Within rVV10, a neutral Mo interstitial in WTiMo2Se8 (Pmm2) (24-atom cell) (remark: doubtful: the average over energy may be far from the value at the Fermi level itself, and can even change the other way) is found to have a density of states within about 0.4 eV of the Fermi level of 0.137 states/eV per atom.
An O dopant on a N site (3-fold site) in KH₈N₃ (#20) (1-in-18 replacement) was studied in r2SCAN, where its lattice constant a equals 7.024 Å, its lattice constant b equals 10.11 Å, its lattice constant c equals 6.611 Å, its mean distance from the doped site to its 3 nearest neighbours equals 1.389 Å and its change in volume per atom equals 5.649 %.
A (010) slab of LaYO₄ (lanthanum yttrium oxide) (#8) (5.9-Å-thick slab) was studied in r2SCAN, where its surface energy equals 1.20 J/m².
Within r2SCAN, A15 Ta₃Sn is found to have a lattice constant a of 5.294 Å, a density of 14.81 g/cm³, a mean distance to the nearest neighbour of 2.725 Å and a mean distance from Sn to its 12 nearest neighbours of 2.959 Å. In the lab, it shows a = 5.277 Å (A15).
The (010) surface of La2NiRuO6 (P21/c) (8.5 Å film) was studied in HISS, where its largest spin moment on one atom equals 1.757 μB.
The (100) surface of WCo2Ni (I4/mmm) (3.6 Å film) was studied in HSE06, where its calculated band gap equals 0.00 eV.
A neutral Al vacancy (site 2 of 5) in ordered AlAs₀.₇₅Sb₀.₂₅ (#38) (48-atom host supercell) was studied in HSE06, where its calculated widest gap near the Fermi level equals 0.622 eV and its calculated gap between filled and empty levels equals 0.000 eV.
A (100) thin film of Lu₂Ni₂In intermetallic (around 7 angstroms thick, outermost lutetium swapped out for yttrium) was studied in HSE06, where its calculated band gap equals 0.00 eV.
A (101̄1) slab of IrCo intermetallic (#164) (4.4-Å-thick slab) was studied in PBEsol, where its density of states within about 0.2 eV of the Fermi level equals 1.590 states/eV per atom, its spin polarisation near the Fermi level equals -33.53 % and its largest spin moment on one atom equals 1.862 μB.
A sheet of Ti3Se2 (I4/mmm) (2 layers) was studied in r2SCAN+D3(BJ), where its density of states within about 0.2 eV of the Fermi level equals 0.418 states/eV per atom.
Within rVV10, ZrTaSe2Te2 (P-3m1) is found to have a formation energy of -0.78 eV per atom.
the (101̄1) omega-phase Ti surface (20.5-Å-thick slab) was studied in r2SCAN+rVV10, where its surface energy equals 2.42 J/m². Experiment gives Ti (phase not stated) a mean surface energy of 1.69 J/m² (solid-vapor, at the melting point).
A (101̄1) slab of FeCo₂Ni₂ intermetallic (#166) (6.4-Å-thick slab) was studied in PBEsol, where its density of states within about 0.2 eV of the Fermi level equals 1.184 states/eV per atom, its spin polarisation near the Fermi level equals -73.50 % and its largest spin moment on one atom equals 2.769 μB.
Mn₃FeB₂C₂ (#6) was studied in HSE06, where its density of states within about 0.4 eV of the Fermi level equals 0.175 states/eV per atom, its spin polarisation near the Fermi level equals -39.71 % and its largest spin moment on one atom equals 3.671 μB.
Sc3Si5 (P-62m) was studied in r2SCAN, where its volume equals 16.7 Å³ per atom.
A (110) thin film of HfTi₂Se (hafnium titanium selenide) (≈10-Å-thick layer with the outermost Ti substituted by Mn, indices in the ordered crystal's lattice basis) was studied in HSE06 (remark: doubtful: this k-mesh is coarse for a metal), where its work function equals 4.01 eV.